r²SCAN + spin-orbit coupling predicts that p-type transport in Li2SiF6 (space group P321, No. 150) (remark: The holes are so heavy that they may hop rather than move in bands, which the calculation assumes) has a maximum S²σ/τ at 300 K of 8.0 ×10¹⁰ W/(m K² s), a maximum S²σ/τ at 600 K of 6.6 ×10¹⁰ W/(m K² s) and a maximum S²σ/τ at 900 K of 5.6 ×10¹⁰ W/(m K² s).

r²SCAN + spin-orbit coupling gives copper magnesium tin sulfide (Cu2MgSn3S8) (space group R-3m, No. 166) (remark: The undoped crystal's own electrons and holes change the coefficient by 10 μV/K or more up to 10¹⁸ per cm³ at 600 K and up to 10¹⁹ at 900 K, and the second set's often at heavier doping and lower temperature too. Those values, of which some even have their sign reversed, hang on the gap, and on giving electrons and holes the same relaxation time. r2SCAN usually makes a gap too narrow. HSE06 gives these bands a gap of 1.40 eV) an equilibrium electron-hole pair density of the undoped crystal at 600 K of 1e+17 cm^-3 and an equilibrium electron-hole pair density of the undoped crystal at 900 K of 2.8e+18 cm^-3.

r²SCAN predicts that hafnium boride (HfB12) (space group Fm-3m, No. 225) has a mean on-site interatomic force constant (IFC) for Hf of 79 N/m and a mean on-site interatomic force constant (IFC) for B of 342 N/m.

r²SCAN gives CaC2O2N2 (space group R3c, No. 161) a static ε_r of 9.8.

r²SCAN+rVV10 gives CrAsSe3 (space group Pnma) a r.m.s. amplitude of vibration of chromium parallel to the a axis at 298 K of 0.099 Å, an rms displacement of Cr along the b axis at 298 K of 0.079 Å, a root mean square atomic displacement (Cr, ∥ c, 298 K) of 0.101 Å, a r.m.s. amplitude of vibration of arsenic parallel to the a axis at 298 K of 0.126 Å, an rms displacement of As along the b axis at 298 K of 0.104 Å and a root mean square atomic displacement (As, ∥ c, 298 K) of 0.157 Å.

r²SCAN predicts that PbPdSi(P2O7)2 (space group P21/m) has an electronic dielectric constant of 3.25, an ionic dielectric constant of 6.42, a RI of 1.80, a birefringence of 0.107, an electronic zero-frequency reflectivity R(0) of 0.082 and a high-frequency polarizability α_∞ of 25.7 Å³ per formula unit.

r²SCAN and r²SCAN+rVV10 gives MgCd4Te5 (space group R3m) an electronic dielectric constant of 6.89, an ionic dielectric constant of 2.81, a RI of 2.63, a birefringence of 0.029, an electronic zero-frequency reflectivity R(0) of 0.201 and a high-frequency polarizability α_∞ of 54.4 Å³ per formula unit.

r²SCAN predicts that magnesium cadmium zinc sulfide (Mg2CdZnS4) (space group I-42m, No. 121) has an electron Fröhlich coupling constant of 0.752, an electron polaron binding energy of 33 meV, a polaron effective mass m*_p (electron) of 0.27 m0, a Frohlich coupling strength for holes of 1.69, a binding energy E_pol of a hole polaron of 75 meV and an average LO phonon energy of 44 meV.